Computed values

compound; symmetry; case; functional; remark; result
NbAl3; I4/mmm; S migration by the interstitial mechanism; PBEsol on rescaled r2SCAN geometries; "not checked against measurements; reaching this path from the most stable site may cost more"; "classical (001) in-plane migration barrier (no ZPE) 1.10 eV; diffusion barrier in the (001) plane with r2SCAN zero-point correction 1.08 eV"
tetragonal STO; -; missing titanium atom, net spin 1 μB at charge -1 and 0 μB at charge -2, in a metastable form at charge -2; r2SCAN + one-dimensional multiphonon theory with HSE06 coupling; "one charge is never the lowest (negative U); depends on the cell's size; may include a distortion of the host itself; other routes probably dominate; such values missed their lab check badly, and real capture can be far faster"; direct multiphonon electron capture cross-section at room temperature, charge state -1 1.3e-16 cm²
(101)-oriented alpha-cristobalite SiO2 with 4.9 Q3 Si-OH surface sites per nm²; -; "band of the antisymmetric Si-C stretch of CH3 bonded to Si (mixed with the rock of CH3 bonded to Si; 2 modes per cell) at the reacting site before the step O-SiMe3* + AlCl3 → O-AlCl2* + SiMe3Cl (earlier: SiMe3(NMe2) binds at O-H and loses NMe2 as HNMe2), 1.6 nm² cell"; DFT-PBEsol; -; average length of the stretching bonds 1.865 Å
non-crystalline Ga-Zn oxide of metal composition Ga:Zn = 2:1; -; "O atom (bonded to 2 Ga and 1 Zn; 3.90 Å from the defect) at an O vacancy (charge +2; the missing O was bonded to 3 Ga; nearest metals Ga at 2.0 Å, Ga at 2.5 Å, Ga at 3.1 Å, Ga at 3.5 Å and Ga at 3.5 Å)"; LAK on r2SCAN geometries; "such values missed their lab check; a learned potential made the glass"; ¹⁷O quadrupolar coupling constant C_Q 4.77 MHz
adsorbate-free rutile-type TiO2(110); -; ordered monolayer of the carboxylic acid C12H24O3 (R-COOH → RCOO* + H*, R = 11-hydroxyundecyl, H* on a surface anion), 3.49 molecules per nm², 2 per cell; rev-vdW-DF2; sensitive to the slab's thickness; "total number of gauche linkages in the tails 0 per cell; average number of bonds to the surface 1.5 per molecule; mean bonding distance between oxygen in the molecule and titanium in the surface 2.06 Å"
m-hafnia; -; substitutional fluorine on the oxygen site next to substitutional calcium on the hafnium site, charge 0, spin 1/2, on the O site with 3 Hf at a mean 2.08 Å, about C1 symmetry, nucleus: Ca with 1 F at 2.23 Å and 6 O at 2.25 to 2.38 Å, part of the defect, 2.35 Å from the atom with the most spin; r2SCAN on HSE06 geometries; "this charge is never the stable one; the isotropic part lacks core polarization"; "⁴³Ca Fermi-contact hyperfine constant -10.3 MHz; anisotropic ⁴³Ca hyperfine constant b (A∥ = a + 2b) -2.67 MHz"
single Mn atom adsorbed on TiN(111) with a monolayer of NH in the positions the next N layer would occupy; -; -; r2SCAN+rVV10; "this method missed its lab check on barriers; functionals disagree on its spin; an idealized termination"; activation energy for adatom hopping along the easiest direction 0.568 eV
a shorted capacitor of polar (Pca21) Hf0.5Zr0.5O2 (111) between Ru(0001) electrodes; -; 6 cation planes thick, ordered alloy, hcp Ru strained to fit the film, abrupt single-domain model, polarization counted from cubic fluorite, with Sn in place of all the outermost cations at its top interface, polarized toward the top interface; RPBE on r2SCAN+rVV10 geometries; the same calculation in HSE06 missed its lab check; "electron Schottky barrier height with polarization pointing away from the interface 1.65 eV; EC − EF at the interface that the polarisation points towards 1.96 eV; φBp at the interface where P points from the electrode into the film 2.51 eV; hole injection barrier at the electrode to which the polarization points 2.21 eV"
layered hexagonal (held flat) AlN with Mg on 12.5% of the cation sites and Zr on 12.5% of the cation sites, with the dopants filling adjacent basal planes in turn; -; stress-free, Al36Mg6Zr6N48 cell; HSE06 on r2SCAN+rVV10 geometries; this method missed its lab check; theoretical VBM–CBM gap (counting any defect levels) 3.6 eV
β-Si3N4(0001) with 6.0 NH2 and 6.0 NH per nm²; -; "C atom (in a molecule with no bond to the surface; bonded to 4 C) of intact adsorbed tBuCOOH, coverage 0.67 per nm²"; r2SCAN ΔSCF on r2SCAN+rVV10 geometries; its lab check passed, but had no case like this; C 1s BE (vs. E_vac of the adsorbate-free surface, one-point calibration to experiment) 289.56 eV
wurtzite aluminum nitride; -; substitutional carbon on the nitrogen site next to substitutional carbon on the nitrogen site, charge +1, spin 1/2, about Cs symmetry, nucleus: N with 4 Al at 1.88 to 1.90 Å, 3.23 Å from the atom with the most spin, mean of 2 alike; hybrid DFT (HSE06); this charge is never the stable one; "isotropic part of the nitrogen-14 hyperfine tensor 3.92 MHz; dipolar hyperfine coupling T of ¹⁴N (A∥ = A_iso + 2T) 1.15 MHz; CQ(¹⁴N) -0.33 MHz; asymmetry of the EFG tensor 0.26; integrated spin magnetization in the atom's Voronoi volume 0.021 electrons; atomic s spin population ρs (PAW sphere) 0.002 electrons"
4H polytype of SiC (P6₃mc) in which bismuth occupies 0.781% of the carbon sites (3.8×10²⁰ dopants per cm³); -; periodic array of neutral dopants, site beside 4 Si (hexagonal), at the undoped r2SCAN lattice, site symmetry 3m, no spin-orbit coupling; LAK on r2SCAN geometries; "not checked against measurements; another form is close in energy, and other methods may prefer it; its carriers are neither clearly free nor bound; the conduction band edge is ill-defined"; "doping-induced shift of the lowest sublevel of the split conduction band edge (majority spin) -0.574 eV; lowest majority-spin CBM sublevel spectral weight 12 %; energy shift upon doping of the second-lowest majority-spin level of the split conduction band minimum -0.090 eV; second-lowest split CB-edge level spectral weight, majority spin 14 %; doping-induced energy shift of the 3rd-lowest sublevel of the split conduction band edge, majority spin 0.004 eV; spectral weight of the third-lowest component of the split conduction band edge, spin majority 65 %"